Calculated properties

We ran rVV10 on trigonal TaZrMoS6 (P3m1) and found that its electronic density of states near the Fermi level (within about 0.2 eV) is 0.429 states/eV per atom, its Voigt–Reuss–Hill shear modulus is 25.23 GPa, its Hill-averaged Young's modulus is 64.99 GPa, its elastic stiffness coefficient c11 is 165.2 GPa, its elastic stiffness coefficient c12 is 62.92 GPa and its elastic stiffness coefficient c13 is 11.62 GPa.
We ran GGA-PBEsol on Ta5Pt2 (I4/mmm) and found that its electronic density of states near the Fermi level (within about 0.2 eV) is 0.844 states/eV per atom, its Voigt–Reuss–Hill shear modulus is 78.42 GPa, its Hill-averaged Young's modulus is 211.2 GPa, its elastic stiffness coefficient c11 is 291.8 GPa, its elastic stiffness coefficient c12 is 200.6 GPa and its elastic stiffness coefficient c13 is 190.5 GPa.